r²SCAN+rVV10 predicts that PrH2(110) on BaSrTi2O6(100) [perovskite (110)] has a shortest film–substrate distance of 2.37 Å and an interfacial dipole shift of -1.89 eV. r²SCAN+rVV10 predicts that double-layer RhTeCl has an ideal work of separation of 0.293 J/m2, a tangential stiffness of 20.6 GPa/nm and a z_min(upper-layer nuclei) − z_max(lower-layer nuclei) of 3.06 Å. r²SCAN+rVV10 with HSE06 band edges gives MgWO4(010)/Ge(111), lattice match 2 a valence band offset (MgWO4 relative to Ge) of -3.96 eV and a conduction band offset (MgWO4 relative to Ge) of 0.187 eV. r²SCAN+rVV10 with HSE06 band edges predicts that Fm-3m Pt(100) on Ia-3 Sc2O3(100), fit 3 (remark: this method failed a lab check: a barrier's change between two metals on one substrate) has an E_c − E_F at the interface of 2.69 eV and an E_F − E_v at the interface of 2.99 eV. r²SCAN+rVV10 predicts that VRh3(110) on Na2S5(011) (remark: this method failed a lab check: work of separation) has a work of separation W_sep of 3.32 J/m2. r²SCAN+rVV10 with HSE06 band edges gives rhombohedral InSe(0001)/rhombohedral Al2O3(0001) a valence band offset (InSe relative to Al2O3) of 1.60 eV and a conduction band offset (InSe relative to Al2O3) of -5.47 eV. r²SCAN+rVV10 gives P4/mmm NbIr(100) on R-3m Bi2Te3(0001) (remark: this method failed a lab check: work of separation) a work of separation W_sep of 1.87 J/m2. r2SCAN gives Al2CaO4 (space group #11) a total magnetic moment per atom of 0.00 Bohr magnetons per atom.